DFT results

| formula | symmetry | system | method | theoretical gap between filled and empty levels [eV] |
|---|---|---|---|---|
| AsNbO4 | Pc | neutral V_{O} center (site 1 of 4), supercell of 24 atoms | rSCAN | 1.191 |
| Ga5AlPSb5 | P1 | - | r²SCAN | 0.022 |